{"formula": "CuGe2P3", "sg": "Cc", "case": "neutral P-site vacancy (site 3 of 3), 36-atom cell", "xc": "HSE", "computed maximum gap around the Fermi energy [eV]": 0.324, "computed highest occupied to lowest unoccupied eigenvalue gap [eV]": 0.000, "expt.": "undoped CuGe2P3 (phase not stated): band gap 0.9 eV (298 K)"}
{"formula": "BaZnCl4", "sg": "Pbcn", "case": "(001) slab, 10.2 Å film", "xc": "HSE12", "computed lowest direct band-gap energy E_dir [eV]": 6.632}
{"formula": "Ta3Si", "sg": "I-4", "xc": "GGA-PBEsol", "mean atomic volume [Å³ per atom]": 17}
{"formula": "CaFe2Si2", "sg": "Fmmm", "xc": "r²SCAN", "remark": "doubtful", "mean atomic volume [Å³ per atom]": 16}
{"formula": "Sc2IrO6", "sg": "P42/mnm", "case": "(001) slab, 18.7 Å film", "xc": "HSEsol+SOC", "workfunction [eV]": 4.4}
{"formula": "beta-V2O5", "case": "Sc dopant on a vanadium site (4-fold site), 1 in 8", "xc": "rVV10", "net spin magnetic moment per cell [μ_B]": 2, "largest on-site spin moment [μ_B]": 0.474}
{"formula": "Ti2V2Mn", "sg": "I4/mmm", "case": "(110) slab, 6.4 Å film", "xc": "GGA-PBEsol", "workfunction [eV]": 4.7}
{"formula": "Y6Al2N", "sg": "Fm-3m", "case": "(111) slab, 21.9 Å film", "xc": "r²SCAN", "⟨d_NN⟩ [Å]": 2.577, "height difference between the highest and lowest nuclei in the film [Å]": 19.54, "shortest interatomic contact [Å]": 2.336}
{"formula": "TiMn4Sn", "sg": "F-43m", "case": "neutral Ti antisite on the Mn site, 24-atom cell", "xc": "GGA-PBEsol", "mean outward relaxation of the nearest neighbours around the defect [Å]": 0.042, "maximum change in position of a host atom [Å]": 0.049}
{"formula": "Rb4IBr3F4", "sg": "Amm2", "xc": "r2SCAN-L", "hole effective mass m_h* harmonically averaged over directions [mₑ]": 2.062}
{"formula": "Cs6AgAuO2", "sg": "P-6m2", "xc": "SevenNet-l3i5+D3(BJ) (machine-learned potential)", "mean atomic volume [Å³ per atom]": 37}
{"formula": "Cs2Ga3", "sg": "Fmmm", "case": "neutral F at an interstitial site, 30-atom cell, Cs-rich", "xc": "HSE", "remark": "doubtful: it includes the strain energy of another functional's geometry", "ΔE_f [eV]": -4.0}
{"formula": "Pd9CuSn2", "sg": "P4/mmm", "case": "Ga dopant on a Sn site, 1 in 4", "xc": "HSE", "electronic density of states near the Fermi level (within about 0.4 eV) [states/eV per atom]": 0.522}
{"formula": "Ti2GaC MAX phase", "sg": "P63/mmc", "case": "vanadium dopant on a Ti site, 1 in 16", "xc": "HSE", "remark": "doubtful: it includes the strain energy of another functional's geometry", "substitution energy [eV]": 0.5}
{"formula": "Ti3Al", "sg": "P63/mmc", "case": "Pd substituting for Al, 1 in 6", "xc": "HSE", "remark": "doubtful: it includes the strain energy of another functional's geometry", "substitution energy [eV]": 0.8}
{"formula": "ordered Sc0.625In0.375N", "sg": "P4mm", "case": "Pb dopant on an In site (site 2 of 3), 16.7% Pb", "xc": "HSE", "remark": "doubtful: the moment doesn't fit the electron count, so bands are partly filled on this k-mesh", "computed highest occupied to lowest unoccupied eigenvalue gap [eV]": 0.000, "net spin magnetic moment per cell [μ_B]": 0.556, "largest on-site spin moment [μ_B]": 0.106}